DFT results

When a slab model of the (001) surface of CsI (caesium iodide) (thickness ≈ 8 Å, Tl substituted for the outermost Cs) is calculated with GGA-PBEsol, the ionisation energy is 5.85 eV. We ran LDA on AgSe2Y (11-20) (space group P3m1, #156) (d_slab = 4.1 Å) and found that its ionisation energy is 5.60 eV.